DFT results

omeiite (OsAs2) in Pnnm was studied in DFT-PBE, where its elastic Debye temperature equals 421.4 K. hexagonal CdSiTe2 in P-6m2, #187 (using the CdSiSe2 cell parameters) was studied in DFT (LDA) (remark: doubtful), where its density of states within about 0.2 eV of the Fermi level equals 0.145 states/eV per atom. Within PBEsol+D3(BJ), hexagonal magnesium beryllium selenide MgBeSe2 in P63mc, #186 (remark: doubtful) is found to have a lowest optical phonon at the zone centre (negative if imaginary) of 35.14 cm⁻¹. W2CoNiSi2 in R-3m was studied in DFT-PBEsol, where its net magnetic moment equals 0.24 μB per atom. cubic sodium yttrium bromide Na3YBr6 in Fm-3m, #225 (P = 6 GPa) was studied in DFT-r2SCAN, where its calculated smallest direct gap equals 3.831 eV. orthorhombic cadmium cobalt oxide CdCoO2 in Pmc21, #26 (AFM stacking of FM (100) layers) was studied in DFT-r2SCAN, where its calculated band gap equals 0.00 eV. Cu3In2ScO6 in P-3m1 was studied in PBEsol+U, where its mean electron effective mass equals 0.44 electron masses. Within DFT-PBE, tetragonal Ti-Pd-Zn compound TiPd2Zn in P4/mmm, #123 is found to have a volume of 15.3 Å³ per atom. Within PET-MAD-S 1.6 (machine-learned potential), Re3MoO12 in P4/mmm is found to have a lowest optical phonon at the zone centre (negative if imaginary) of -74.94 cm⁻¹. orthorhombic thorium iron nitride Th2FeN3 in Immm, #71 was studied in MACE-MPA-0 (machine-learned potential), where its bulk modulus equals 181 GPa. Within optB86b-vdW, W2MoSi6 in C222 (remark: doubtful: it includes the strain energy of another functional's geometry) is found to have a formation energy of -0.32 eV per atom. Zn2SSe in P-4m2 was studied in DFT-HSE06, where its calculated band gap equals 2.63 eV. Ti2IrPtSi4 in Pm (-0.5% uniaxial strain along [010]) was studied in DFT-PBE, where its lattice constant a equals 4.683 Å, its lattice constant b equals 3.830 Å, its lattice constant c equals 6.518 Å, its density equals 8.457 g/cm³, its mean distance to the nearest neighbour equals 2.412 Å and its shortest distance from Ti to its first shell of neighbours equals 2.386 Å. rhombohedral Ni2Ti2N3F3 in R3, #146 ((0001) biaxial strain, ε = -1%) was studied in DFT-PBE, where its volume equals 11.3 Å³ per atom. orthorhombic Sn2CO6 in C222, #21 was studied in PW91 (remark: doubtful), where its hole mass (harmonic mean over directions) equals 5.084 m_e. Within MACE-MPA-0 (machine-learned potential), Li2TaPO6 in R3 is found to have a lowest optical phonon at the zone centre (negative if imaginary) of 185.2 cm⁻¹. rhombohedral ruthenium bismuth oxide RuBiO3 in R-3, #148 was studied in PBE+D3(BJ), where its net magnetic moment equals 0.20 μB per atom. Within DFT-PBE, orthorhombic lanthanum vanadium oxide LaVO3 in Imma, #74 (using the YVO3 cell parameters) is found to have a density of states within about 0.2 eV of the Fermi level of 0.516 states/eV per atom, a spin polarisation near the Fermi level of 81.14 % and a largest spin moment on one atom of 1.659 μB. Experiment gives unstrained LaVO3 (distorted perovskite) an ordered moment of 1.3 μB (for V, 4.2 K, neutron diffraction). Within PET-OMat-S (machine-learned potential), orthorhombic Cu-Mn-Sn compound Cu2MnSn in Ama2, #40 (+1.5% [100] uniaxial strain) (remark: not the ground state) is found to have an energy relative to the unstrained cell of 1.268 meV/atom and a uniaxial stress, positive in tension of 1.811 GPa. Within DFT-r2SCAN, rhombohedral GaAl4P4As in R3m, #160 is found to have a static dielectric constant of 10.0. Within DFT-PBE, orthorhombic chromium iron zirconium silicide Cr2Fe2Zr2Si5 in Ibam, #72 is found to have a net magnetic moment of 0.00 μB per atom. Within PET-OMAD-S (machine-learned potential), a sheet of BiSbTe3 (biaxial in-plane strain ε = -3%) is found to have an energy relative to the unstrained cell of 10.26 meV/atom and a mean in-plane stress, positive in tension of -1.799 N/m. Within DFT-PBEsol, YTaO4 in Cmmm is found to have a bulk modulus of 186 GPa. cubic molybdenum aluminum selenide Mo4AlSe8 in F-43m, #216 (starting from the F-43m structure) was studied in SCAN (remark: doubtful: it includes the strain energy of another functional's geometry), where its formation energy equals -0.68 eV per atom.